Computed values

| Compound | Symmetry | Case | Functional | Remark | Result | expt. |
|---|---|---|---|---|---|---|
| freestanding (111)-oriented nonpolar Pbcn ZrO₂ thin film with a thickness of 5 cation layers | - | indexed on a 5.0 × 5.6 × 5.2 Å cell, with 2 × (O replaced by NH) on each face per 48 Å² cell | r2SCAN on r2SCAN+rVV10 geometries | not checked against measurements; the Pbcn crystal isn't quite a minimum; it may have no barrier to the lower form; only metastable | surface energy (mean of both faces, relative to the crystal and free NH3 and H2O at 0 K) 2.2 J/m²; energy relative to the bulk monoclinic (P21/c) phase and free NH3 and H2O at 0 K 779.1 meV per cation; energy change from the bare film (per O replaced by NH, taking up NH3 and giving off H2O, negative if favorable) 1.276 eV | - |
| (2̄01)-oriented freestanding β-Ga₂O₃ (C2/m) film 6 cation layers thick | - | indexed on a 12.2 × 3.0 × 5.8 Å cell, 2×1 cell, with 4 H2O taken up on each face per 45 Å² cell | one-shot HSE06 on r2SCAN+rVV10 orbitals and geometries | the same calculation in r2SCAN+rVV10 missed its lab check | surface energy (mean of both faces, relative to the crystal and free H2O at 0 K) -0.6 J/m²; energy change from the bare film (per H2O taken up, negative if favorable) -1.082 eV | - |
| isolated slab with 10 metal-atom layers built from bulk ferroelectric Pca21 HfO₂ in the (110) orientation | - | polar axis c, bare | LDA on r2SCAN+rVV10 geometries | not checked against measurements | surface energy (mean of both faces) 1.9 J/m²; energy relative to the bulk monoclinic (P21/c) phase 475.6 meV per cation; energy of the crystal that it was cut from relative to the bulk monoclinic (P21/c) phase 48.6 meV per cation; magnitude of the difference between its faces' vacuum levels 0.01 eV | - |
| freestanding (111)-oriented nonpolar Pbcn Hf₀.₅Zr₀.₅O₂ thin film with a thickness of 5 cation layers | - | indexed on a 4.9 × 5.7 × 5.2 Å cell, Hf and Zr in alternate planes, with 4 H2O taken up on each face per 48 Å² cell | PBEsol on r2SCAN+rVV10 geometries | the same calculation in r2SCAN+rVV10 missed its lab check | surface energy (mean of both faces, relative to the crystal and free H2O at 0 K) -0.4 J/m²; energy change from the bare film (per H2O taken up, negative if favorable) -1.286 eV | - |
| unsupported (112̄0) nanosheet of 10 cation layers taken from the wurtzite polymorph of AlN (P6_3mc) | - | with 1 H2O taken up on each face per 27 Å² cell | LDA on r2SCAN+rVV10 geometries | the same calculation in r2SCAN+rVV10 missed its lab check | surface energy (mean of both faces, relative to the crystal and free H2O at 0 K) 0.8 J/m²; energy change from the bare film (per H2O taken up, negative if favorable) -3.033 eV | - |
| free-standing (11-20) film of 8 cation layers cut from hexagonal (P-3m1) La2O3 | - | indexed on a 3.9 × 3.9 × 6.1 Å cell, bare | one-shot HSE06 on r2SCAN+rVV10 orbitals and geometries | not checked against measurements | surface energy (mean of both faces) 1.0 J/m²; energy relative to the bulk hexagonal (P-3m1) phase 336.2 meV per cation | - |
| unsupported (0001) nanosheet of 10 cation layers taken from the wurtzite polymorph of GaN (P6_3mc) | - | 2×2 cell, with 3 × (OH⁻ added on the positive face and H⁺ added on the negative face) per 35 Å² cell | r2SCAN+rVV10 | not checked against measurements | surface energy (mean of both faces, relative to the crystal and free H2O at 0 K) 0.3 J/m²; energy relative to the bulk wurtzite (P63mc) phase and free H2O at 0 K 36.5 meV per cation; energy change from the bare film (per pair of charges put on the faces, taking up H2O, negative if favorable) -4.727 eV | - |
| anatase TiO₂ (001) (bulk I41/amd, free-standing slab, 6 cation layers) | - | 2×2 cell, with 3 HF taken up on each face per 57 Å² cell | r2SCAN+rVV10 | not checked against measurements | surface energy (mean of both faces, relative to the crystal and free HF at 0 K) -0.2 J/m²; energy change from the bare film (per HF taken up, negative if favorable) -1.870 eV | - |
| Mo | Im3̄m, no. 229 | (210) surface, unreconstructed, vicinal to (110) | DFT (PBEsol) | not checked against measurements | surface energy 3.5 J/m² | Mo (Im-3m): mean surface energy = 1.96 J/m² (at melting point) |
| a free-standing (100) film of 6 cation layers cut from rutile (P42/mnm) SnO2 | - | 2×1 cell, with 2 NH3 taken up on each face per 30 Å² cell | PBEsol on r2SCAN+rVV10 geometries | not checked against measurements | surface energy (mean of both faces, relative to the crystal and free NH3 at 0 K) -0.1 J/m²; energy relative to the bulk rutile (P42/mnm) phase and free NH3 at 0 K -37.2 meV per cation; energy change from the bare film (per NH3 taken up, negative if favorable) -1.314 eV | - |